Simulation summary

We ran PBEsol + spin-orbit coupling on B1 lanthanum antimonide and found that its resistivity rise at 300 K is 0.35 % per K, its resistivity at 77 K is 8.0 μΩ cm, its current weighted mean free path at 300 K is 23 nm, its Drude lifetime at 300 K is 43 fs, its electronic thermal conductivity by Wiedemann Franz at 300 K is 17 W/(m K) and its plasma energy is 1.6 eV. We ran DFT-r2SCAN on SrMg in Pm-3m, No. 221 and found that its resistivity rise at 300 K is 0.35 % per K, its resistivity at 77 K is 3.5 μΩ cm, its resistivity of 8nm wire along best of three axes at 300 K is 29 μΩ cm, its current weighted mean free path at 300 K is 8.2 nm, its Drude lifetime at 300 K is 12 fs and its electronic thermal conductivity by Wiedemann Franz at 300 K is 39 W/(m K). We ran DFT-r2SCAN on TiNb3Ga2C2 in P3m1, No. 156 and found that its resistivity rise at 300 K is 0.40 % per K, its resistivity at 77 K is 3.8 μΩ cm, its resistivity of 8nm wire along best of three axes at 300 K is 38 μΩ cm, its current weighted mean free path at 300 K is 6.4 nm, its Drude lifetime at 300 K is 13 fs and its electronic thermal conductivity by Wiedemann Franz at 300 K is 23 W/(m K). When C49 zirconium disilicide is calculated with DFT-r2SCAN, the resistivity rise at 300 K is 0.41 % per K, the resistivity at 77 K is 1.4 μΩ cm, the resistivity of 8nm wire along best of three axes at 300 K is 32 μΩ cm, the current weighted mean free path at 300 K is 15 nm, the Drude lifetime at 300 K is 21 fs and the electronic thermal conductivity by Wiedemann Franz at 300 K is 43 W/(m K). We ran DFT-r2SCAN on Pr2Ni2Sn in Immm and found that its resistivity rise at 300 K is 0.34 % per K, its resistivity at 77 K is 12 μΩ cm, its resistivity of 8nm wire along best of three axes at 300 K is 62 μΩ cm, its current weighted mean free path at 300 K is 3.9 nm, its Drude lifetime at 300 K is 8.4 fs and its electronic thermal conductivity by Wiedemann Franz at 300 K is 13 W/(m K). When Hf2RhAu3 in P4mm, No. 99 is calculated with PBEsol + spin-orbit coupling, the resistivity rise at 300 K is 0.34 % per K, the resistivity at 77 K is 10 μΩ cm, the resistivity of 8nm wire along best of three axes at 300 K is 47 μΩ cm, the current weighted mean free path at 300 K is 5.1 nm, the Drude lifetime at 300 K is 9.8 fs and the electronic thermal conductivity by Wiedemann Franz at 300 K is 15 W/(m K). When LaIrAs in I41md, No. 109 is calculated with DFT-r2SCAN, the resistivity rise at 300 K is 0.34 % per K, the resistivity at 77 K is 23 μΩ cm, the resistivity of 8nm wire along best of three axes at 300 K is 120 μΩ cm, the current weighted mean free path at 300 K is 2.1 nm, the Drude lifetime at 300 K is 4.7 fs and the electronic thermal conductivity by Wiedemann Franz at 300 K is 6.6 W/(m K). We ran DFT-r2SCAN on Hf2V3Ni in R-3m, No. 166 and found that its resistivity rise at 300 K is 0.37 % per K, its resistivity at 77 K is 9.3 μΩ cm, its resistivity of 8nm wire along best of three axes at 300 K is 67 μΩ cm, its current weighted mean free path at 300 K is 2.3 nm, its Drude lifetime at 300 K is 7.2 fs and its electronic thermal conductivity by Wiedemann Franz at 300 K is 12 W/(m K). We ran DFT-r2SCAN on Ti2GeSi in P21/m and found that its resistivity rise at 300 K is 0.40 % per K, its resistivity at 77 K is 2.5 μΩ cm, its resistivity of 8nm wire along best of three axes at 300 K is 62 μΩ cm, its current weighted mean free path at 300 K is 14 nm, its Drude lifetime at 300 K is 37 fs and its electronic thermal conductivity by Wiedemann Franz at 300 K is 27 W/(m K). When LaPt in Cmcm, No. 63 is calculated with PBEsol + spin-orbit coupling, the resistivity rise at 300 K is 0.34 % per K, the resistivity at 77 K is 4.0 μΩ cm, the resistivity of 8nm wire along best of three axes at 300 K is 22 μΩ cm, the current weighted mean free path at 300 K is 7.0 nm, the Drude lifetime at 300 K is 11 fs and the electronic thermal conductivity by Wiedemann Franz at 300 K is 39 W/(m K). When TiMo4 in R-3m, No. 166 is calculated with DFT-r2SCAN, the resistivity rise at 300 K is 0.39 % per K, the resistivity at 77 K is 0.79 μΩ cm, the resistivity of 8nm wire along best of three axes at 300 K is 17 μΩ cm, the current weighted mean free path at 300 K is 15 nm, the Drude lifetime at 300 K is 20 fs and the electronic thermal conductivity by Wiedemann Franz at 300 K is 97 W/(m K). When titanium diarsenide (TiAs2) in Pnnm, No. 58 is calculated with DFT-r2SCAN, the resistivity rise at 300 K is 0.38 % per K, the resistivity at 77 K is 11 μΩ cm, the resistivity of 8nm wire along best of three axes at 300 K is 95 μΩ cm, the current weighted mean free path at 300 K is 7.8 nm, the Drude lifetime at 300 K is 21 fs and the electronic thermal conductivity by Wiedemann Franz at 300 K is 8.6 W/(m K).